First-principles data

When CeAg2In (Fm-3m) is calculated with DFT (r2SCAN), the absorptive part of the interband relative permittivity at 0.5 eV is 49, the absorptive part of the interband relative permittivity at 0.75 eV is 48, the absorptive part of the interband relative permittivity at 1 eV is 36, the absorptive part of the interband relative permittivity at 1.25 eV is 19, the absorptive part of the interband relative permittivity at 1.5 eV is 23 and the absorptive part of the interband relative permittivity at 2 eV is 10. We ran DFT (r2SCAN) on the scandium aluminum arsenide Sc5Al2As (I4/mcm) and found that its absorptive part of the interband relative permittivity at 0.5 eV is 44, its absorptive part of the interband relative permittivity at 0.75 eV is 33, its absorptive part of the interband relative permittivity at 1 eV is 32, its absorptive part of the interband relative permittivity at 1.25 eV is 33, its absorptive part of the interband relative permittivity at 1.5 eV is 29 and its absorptive part of the interband relative permittivity at 2 eV is 15.